Computed values

PBEsol predicts that As3 Ga3 In2 P2 (space group Cm) (ε_biax = +1.5% in the (010) plane) has an energy relative to the unstrained cell of 4.446 meV/atom and a mean in-plane stress, positive in tension of 2.060 GPa.

PBEsol predicts that Ba3 Ir1 Mn2 O9 (space group R3m) has a largest spin moment on one atom of 2.237 μB.

PBE predicts that Bi2 Cl1 La1 O4 (space group P4/mmm) has a volume of 18.4 Å³ per atom.

PBEsol predicts that Sn2Sc2SeTe4 (space group Cm) has a volume of 29.5 Å³ per atom.

PET-OMat-S (machine-learned potential) gives Al1 As1 Ga1 Sb1 (space group R3m) a formation energy of -0.24 eV per atom.

SevenNet-l3i5+D3(BJ) (machine-learned potential) gives Al1 Ga1 In2 P4 (space group P1) (ordered, space group P1, 50% unlike pairs) a volume of 22.8 Å³ per atom.

LDA gives Se1 Te1 W1 (space group P-3m1) (ε_biax = +2% in the (0001) plane) a lowest optical phonon at the zone centre (negative if imaginary) of 27.60 cm⁻¹.

PBE+D3(BJ) predicts that Mo1 Re1 S3 Se1 (space group P3m1) has a density of states within about 0.2 eV of the Fermi level of 0.515 states/eV per atom, a spin polarisation near the Fermi level of 15.04 % and a largest spin moment on one atom of 0.379 μB.